r²SCAN+U predicts that AgNiF₃ (130) in Cmcm, no. 63 (Ag termination above F, from the bulk band edges) has a conduction band minimum below the vacuum level of 3.89 eV.
HSE06 hybrid DFT predicts that the (10-1) surface of Na3BS3 in C2/c (ending in Na over S, from the bulk band edges) has an IP of 5.38 eV.